DFT results

## CuO (P3m1)
PBEsol results
lowest optical phonon at the zone centre (negative if imaginary): 38.50 cm⁻¹